Simulation summary

AgY6Se4 (space group Cmcm) was studied in r²SCAN+rVV10, where its average Bader charge of Ag equals -2.48 e, its average Bader charge of Y equals 1.52 e and its average Bader charge of Se equals -1.66 e.
InGdTeO6 (space group P312) was studied in r²SCAN, where its gadolinium site moment equals 6.88 μB.
Within r²SCAN shifted to the HSE06 gap, Nb8O56P15 (space group P1) is found to have a calculated absorption onset relative to the band gap of 0.09 eV, a threshold energy for direct absorption of 10 per micrometer of 1.48 eV, a coefficient of direct absorption for 589 nm light of 0.26 per μm and a photovoltaic efficiency limit of a 0.5 μm film from direct optical transitions of 20.0 %.
C7H5ClO3 (space group P21/c) was studied in r²SCAN+rVV10, where its E(VB) − E(VB−1) equals 0.00 eV.
CaAgRhF6 (space group P42nm) was studied in r²SCAN, where its volume per atom equals 14.9 Å³/atom.
Within r²SCAN, BaLi2GeS4 (space group I-42m) is found to have an EFG tensor eigenvalue Vzz for Li of 0.182 ×10²¹ V/m², an electric field gradient asymmetry η at the lithium nucleus of 0.00, a Li quadrupolar coupling magnitude of 0.176 MHz, a highest zero-field quadrupole resonance frequency of the Li nuclei of 0.088 MHz, an EFG tensor eigenvalue Vzz for Ba of -2.04 ×10²¹ V/m² and an electric field gradient asymmetry η at the barium nucleus of 0.00.
Within r²SCAN+U, TaFeBa4O8 (space group Cmmm) is found to have a separation of the two highest valence bands in the VBM spin channel of 0.31 eV.
Sr5BaAs4 (space group C2/m) was studied in r²SCAN+rVV10, where its first-order pressure coefficient of the electronic gap equals -124 meV/GPa, its calculated band-gap deformation potential dE_g/d ln V equals 3.92 eV, its calculated dE_g^dir/d ln V equals -0.32 eV and its bulk modulus B equals 31.7 GPa.
YMg2Pd3 (space group P4/mmm) was studied in r²SCAN, where its volume per atom equals 17.7 Å³/atom.
ULiNaCl6 (space group P-31c) was studied in r²SCAN+U, where its density of states effective mass for electrons equals 27 m₀, its CB effective density of states at 300 K equals 3.4e+21 cm^-3, its energy of the next same-spin conduction band above the lowest conduction band equals 0.00 eV, its energy offset to the CBM of the other spin channel equals 0.90 eV, its effective mass of a hole (m*h) equals 20 m₀ and its valence-band density-of-states effective mass equals 14 m₀.
Rh3Zn2MgO8 (space group R-3m) was studied in r²SCAN, where its relative change in magnetic moment per unit volumetric strain, (dM/M)/(dV/V) equals 0.60 and its bulk modulus B equals 185 GPa.
Within r²SCAN, Zn3Ca2Ge (space group Pmc21) is found to have an EFG tensor eigenvalue Vzz for Ge of 4.20 ×10²¹ V/m², an electric field gradient asymmetry η at the germanium nucleus of 0.44, a Ge quadrupolar coupling magnitude of 19.9 MHz and a highest zero-field quadrupole resonance frequency of the Ge nuclei of 3.26 MHz.